According to DFT-r2SCAN, Hg₂Au₂Mg₃Sb₄ [P-3m1] (remark: doubtful: the average over energy may be far from the value at the Fermi level itself, and can even change the other way) has an average DOS within approximately ±0.4 eV of the Fermi level of 0.312 states/eV per atom. According to N12, ZrCaN₂ [Imma] has an average DOS within approximately ±0.4 eV of the Fermi level of 0.141 states/eV per atom. According to GFN1-xTB (tight binding), CGe₈Si₃ [P3m1] has an average DOS within approximately ±0.4 eV of the Fermi level of 0.117 states/eV per atom. At the BEEF-vdW level, Cu₂Rh₇Sr₃ [R-3m] (at 10 GPa) shows an average DOS within approximately ±0.4 eV of the Fermi level of 1.062 states/eV per atom. At the DFT-PBEsol level, ordered W₁.₅Mo₀.₅CuGa₅ [P4/mmm] shows an average DOS within approximately ±0.4 eV of the Fermi level of 0.234 states/eV per atom. According to r2SCAN-L, ordered Hf₀.₇₅Ti₀.₂₅TaSi [Amm2] (+2% biaxial strain in the (001) plane, other dimensions held) has an average DOS within approximately ±0.4 eV of the Fermi level of 0.546 states/eV per atom. According to DFT-r2SCAN, CoFeCr₆B₄ [Amm2] (+1.6% biaxial strain in the (001) plane) has an average DOS within approximately ±0.4 eV of the Fermi level of 0.728 states/eV per atom, a strain-induced change in total energy of 8.606 meV/atom and a mean in-plane normal stress in the tension-positive convention of 9.552 GPa. According to r2SCAN-L, Y₂SrS₃ [P-3m1] (started as P-3m1 (form 1)) has an average DOS within approximately ±0.4 eV of the Fermi level of 0.361 states/eV per atom. At the mBEEF level, NbMoSiC3 [P3m1] shows an average DOS within approximately ±0.4 eV of the Fermi level of 0.340 states/eV per atom. According to r2SCAN+rVV10, ordered Co₃Al₂.₅Ga₁.₅ [Pm] (Pm order with 58% unlike pairs) has an average DOS within approximately ±0.4 eV of the Fermi level of 0.665 states/eV per atom. At the AM05 level, Ba4MgZn3Ge4 [Imm2] shows an average DOS within approximately ±0.4 eV of the Fermi level of 0.330 states/eV per atom. At the OFR2 level, TiOF [P4₁2₁2] shows an average DOS within approximately ±0.4 eV of the Fermi level of 0.530 states/eV per atom, a spin polarisation in the vicinity of the Fermi level of 92.34 % and a maximum local spin moment of 0.909 μB. At the DFT (LDA) level, Hf₃Te [I-4] shows an average DOS within approximately ±0.4 eV of the Fermi level of 0.694 states/eV per atom. According to PBEsol+SOC, MnCdNi2 [I4/mmm] has an average DOS within approximately ±0.4 eV of the Fermi level of 0.444 states/eV per atom, a maximum local spin moment of 3.501 μB and a largest absolute orbital contribution to an atom's magnetic moment of 0.013 μB. At the DFT-r2SCAN level, Zn₇CaO₁₂ [Im-3] (+3% biaxial strain in the (001) plane) shows an average DOS within approximately ±0.4 eV of the Fermi level of 0.774 states/eV per atom and a mean in-plane normal stress in the tension-positive convention of 5.251 GPa. At the BEEF-vdW level, CuGeO₃ [P2₁/c] (+1.5% biaxial strain in the (001) plane) shows an average DOS within approximately ±0.4 eV of the Fermi level of 0.476 states/eV per atom. At the DFT-PBEsol level, ordered Ba₀.₅Sr₀.₅ZnSi [P-6m2] shows an average DOS within approximately ±0.4 eV of the Fermi level of 0.432 states/eV per atom. At the DFT-r2SCAN level, RhCoTiSi [Cmmm] (+2% biaxial strain in the (001) plane, other dimensions held) shows an average DOS within approximately ±0.4 eV of the Fermi level of 0.601 states/eV per atom, a strain-induced change in total energy of 15.69 meV/atom and a mean in-plane normal stress in the tension-positive convention of 9.942 GPa. At the r2SCAN+D4 level, Al₃B₅N₅P₃ [P3m1] shows an average DOS within approximately ±0.4 eV of the Fermi level of 0.280 states/eV per atom. According to DFT-r2SCAN, CrInO₂ [C2/m] has an average DOS within approximately ±0.4 eV of the Fermi level of 0.050 states/eV per atom and a maximum local spin moment of 2.828 μB. According to MS1, Sn₃In₂S₃Te₃ [R3m] (on the lattice of In2Ge3S3Te3) has an average DOS within approximately ±0.4 eV of the Fermi level of 0.289 states/eV per atom. At the rVV10 level, C₁₈H₁₂CuS₁₂ [P-1] (+1.5% biaxial strain in the (010) plane, other dimensions held) shows an average DOS within approximately ±0.4 eV of the Fermi level of 0.146 states/eV per atom, a strain-induced change in total energy of 1.134 meV/atom and a mean in-plane normal stress in the tension-positive convention of 0.891 GPa. According to MS-PBEl, Ni₅Si [Pmmn] (spins ferromagnetic) has an average DOS within approximately ±0.4 eV of the Fermi level of 0.847 states/eV per atom, a spin polarisation in the vicinity of the Fermi level of -35.29 % and a maximum local spin moment of 0.433 μB. At the HSE06+D3(BJ) level, Sb₄Se₃ [R-3m] shows an average DOS within approximately ±0.4 eV of the Fermi level of 0.075 states/eV per atom.